Simulation summary

Within MACE-MPA-0 (machine-learned potential), a (11-20) slab of La2LuO6Y [#156] (5.7 Å film) is found to have a surface energy σ of 1.11 J/m2.